Simulation summary

1. Ni3Ge2 (R-3m), (10-11) surface, 8.3 Å film: HISS (remark: doubtful: it includes the strain energy of another functional's geometry) γ_surf 1.6 J/m^2
2. LiSbS (P21/m), (010) surface, 10.9 Å film: N12 (remark: doubtful: the cells may differ in a second way, such as a distortion that only some of them made, so their differences needn't come from the stated change) γ_surf 0.4 J/m^2
3. iron cobalt silicide (Fe8Co2Si) (C2/m, no. 12), (100) slab, 13.7-Å-thick slab: LDA (remark: doubtful: it includes the strain energy of another functional's geometry) γ_surf 3.5 J/m^2
4. Ca6NiSb2 (P-62m), (10-10) surface, 7.1 Å film: SevenNet-l3i5 (machine-learned potential) γ_surf 0.4 J/m^2
5. barium platinum boride (BaPt4B4) (I4/m, no. 87), (001) slab, 5.3-Å-thick slab: HSE06 (remark: doubtful: it includes the strain energy of another functional's geometry) γ_surf 1.4 J/m^2
6. (110)-oriented MnP-type tungsten monophosphide surface (Pnma, no. 62), 8.4-Å-thick slab: BEEF-vdW (remark: doubtful: it includes the strain energy of another functional's geometry) γ_surf 2.3 J/m^2
7. (110)-oriented intermetallic Zr5MoRh4 surface (P4/mmm, no. 123), 4.7-Å-thick slab: HSE06 (remark: doubtful: it includes the strain energy of another functional's geometry) γ_surf 1.7 J/m^2
8. (10-10)-oriented intermetallic MgScGa surface (P-62m, no. 189), 18.1-Å-thick slab: SG4 (remark: doubtful: it includes the strain energy of another functional's geometry) γ_surf 1.5 J/m^2
9. Ta3WMo2 (P4/mmm), (101) surface, 6.1 Å film: r²SCAN+SOC (remark: doubtful: it includes the strain energy of another functional's geometry) γ_surf 3.4 J/m^2
10. Co3Ni8 (C2/m), (100) surface, 7.5 Å film: r2SCAN γ_surf 2.7 J/m^2
11. W4AlSe8 (F-43m), (001) surface, 5.1 Å film: r2SCAN γ_surf 0.4 J/m^2
12. (100)-oriented CuNpOP surface (P4/nmm, no. 129), 3.7-Å-thick slab: HSE06 (remark: doubtful: it includes the strain energy of another functional's geometry) γ_surf 1.1 J/m^2
13. (100)-oriented intermetallic CaGa4 surface (I4/mmm, no. 139), 6.5-Å-thick slab: PBEsol γ_surf 0.8 J/m^2
14. magnesium manganese fluoride (MgMnF4) (C2/c, no. 15), (001) slab, 3.6-Å-thick slab: r²SCAN+rVV10 (remark: doubtful: it includes the strain energy of another functional's geometry) γ_surf 0.7 J/m^2
15. (100)-oriented intermetallic Pu2Pt2In surface (P4/mbm, no. 127), 11.3-Å-thick slab: PBEsol (remark: not the ground state) γ_surf 1.5 J/m^2
16. scandium silicide (Sc2Si3) (Fdd2, no. 43), (100) slab, 9.0-Å-thick slab: MS1 (remark: doubtful: it includes the strain energy of another functional's geometry) γ_surf 1.1 J/m^2